Computed values

## BaIr3Sn2 in P6/mmm
r2SCAN results
bulk resistivity times mean free path along the axis where the product is largest: 40.3 ×10⁻¹⁶ Ω m²

## tetragonal Al2Os2GdB in P4/mmm
r2SCAN results
bulk resistivity times mean free path along the axis where the product is largest: 20.6 ×10⁻¹⁶ Ω m²
spin polarization P of the electric current: 16 %

## tetragonal Mn2PuSi2 in I4/mmm
r2SCAN results
bulk resistivity times mean free path along the axis where the product is largest: 55.7 ×10⁻¹⁶ Ω m²

## tetragonal Al4Au3La2Ge in P-4m2
r2SCAN results
bulk resistivity times mean free path along the axis where the product is largest: 35.1 ×10⁻¹⁶ Ω m²

## tetragonal Ni6MnW in P4/mmm
r2SCAN results
bulk resistivity times mean free path along the axis where the product is largest: 84.4 ×10⁻¹⁶ Ω m²

## tetragonal AlCu2Hf2 in P4/mbm
r2SCAN results
bulk resistivity times mean free path along the axis where the product is largest: 37.5 ×10⁻¹⁶ Ω m²

## orthorhombic Mg6Ca5Sr in Cmmm
r2SCAN results
bulk resistivity times mean free path along the axis where the product is largest: 14.8 ×10⁻¹⁶ Ω m²

## orthorhombic Pt5Mg3 in Cmmm
r2SCAN results
bulk resistivity times mean free path along the axis where the product is largest: 13.7 ×10⁻¹⁶ Ω m²

## hexagonal In3Co2Hf3 in P-62m
r2SCAN results
bulk resistivity times mean free path along the axis where the product is largest: 26.5 ×10⁻¹⁶ Ω m²

## tetragonal Pd2BaGeSe4 in I-42m
r²SCAN+rVV10 results
bulk resistivity times mean free path along the axis where the product is largest: 68.8 ×10⁻¹⁶ Ω m²

## Mg2CoRh9 in P4/mmm
r2SCAN results
bulk resistivity times mean free path along the axis where the product is largest: 19.1 ×10⁻¹⁶ Ω m²

## hexagonal In2NiTi6 in P-62m
r2SCAN results
bulk resistivity times mean free path along the axis where the product is largest: 55.3 ×10⁻¹⁶ Ω m²

## orthorhombic ZnNb4C2 in Cmcm
r2SCAN results
bulk resistivity times mean free path along the axis where the product is largest: 51.6 ×10⁻¹⁶ Ω m²

## LaNiRhZn in R3m
r2SCAN results
bulk resistivity times mean free path along the axis where the product is largest: 22.3 ×10⁻¹⁶ Ω m²

## tetragonal Ir4VMg3 in P4/mmm
r2SCAN results
bulk resistivity times mean free path along the axis where the product is largest: 47.0 ×10⁻¹⁶ Ω m²

## monoclinic Mn3MoSc2 in C2/m
r2SCAN results
bulk resistivity times mean free path along the axis where the product is largest: 37.5 ×10⁻¹⁶ Ω m²

## orthorhombic Ga3IrScY2Ge2 in Amm2
r2SCAN results
bulk resistivity times mean free path along the axis where the product is largest: 39.3 ×10⁻¹⁶ Ω m²

## tetragonal Pt6CoTi in P4/mmm
r2SCAN results
bulk resistivity times mean free path along the axis where the product is largest: 10.5 ×10⁻¹⁶ Ω m²
spin polarization P of the electric current: -8 %

## Eu5Si3 in I4/mcm
r2SCAN results
bulk resistivity times mean free path along the axis where the product is largest: 121 ×10⁻¹⁶ Ω m²
spin polarization P of the electric current: -11 %

## tetragonal In6Au2Sr in P4/mmm
r2SCAN results
bulk resistivity times mean free path along the axis where the product is largest: 26.5 ×10⁻¹⁶ Ω m²

## Mg2RuIrSn4 in Amm2
r2SCAN results
bulk resistivity times mean free path along the axis where the product is largest: 36.3 ×10⁻¹⁶ Ω m²

## monoclinic TaTiSe4 in P2/m
r²SCAN+rVV10 results
bulk resistivity times mean free path along the axis where the product is largest: 182 ×10⁻¹⁶ Ω m²

## Ti2CuSi4 in Cmcm
r2SCAN results
bulk resistivity times mean free path along the axis where the product is largest: 59.1 ×10⁻¹⁶ Ω m²

## orthorhombic SnRbGeTe3 in Cmcm
r²SCAN+rVV10 results
bulk resistivity times mean free path along the axis where the product is largest: 973 ×10⁻¹⁶ Ω m²